{"formula": "bare rutile TiO₂(110)", "case": "ordered monolayer of the thiol C12H23F3S (R-SH → RS* + H*, R = 12,12,12-trifluorododecyl, H* on a surface anion), coverage 3.92 molecules nm⁻², 3 per surface cell", "xc": "r2SCAN+rVV10 on rev-vdW-DF2 geometries", "remark": "this kind of calculation missed its lab check; sensitive to the slab's thickness; such changes were mostly too negative; not every molecule is bonded to the surface; protons moved, so the layer isn't quite the equation's product", "vacuum level shift ΔE_vac on coating, excluding band bending [eV]": 1.37}